{"compound": "gas-phase reaction GaI3 → GaI2 + I", "method": "r²SCAN-D4//PBE0-D3(BJ)", "remark": "not checked against measurements", "DH_298 (bond dissociation enthalpy) [kJ/mol]": 257.5}
{"compound": "the gas-phase reaction In(acnac) → In + acnac", "system": "acnac: 4-methylamino-3-penten-2-onato", "method": "PBE0-D3(BJ)", "remark": "not checked against measurements; spin-orbit coupling is treated only roughly", "DH_298 (bond dissociation enthalpy) [kJ/mol]": 337.1, "ΔS(298 K, 1 bar) for the reaction [J/(mol K)]": 144}
{"compound": "gas-phase reaction SbH2Me → SbH2 + Me", "method": "PBE0-D3(BJ)", "DH_298 (bond dissociation enthalpy) [kJ/mol]": 235.1, "ΔS(298 K, 1 bar) for the reaction [J/(mol K)]": 145}
{"compound": "gas-phase reaction BiH2(iPr) → BiH2 + iPr", "method": "r²SCAN-D4//PBE0-D3(BJ)", "remark": "not checked against measurements", "DH_298 (bond dissociation enthalpy) [kJ/mol]": 156.7}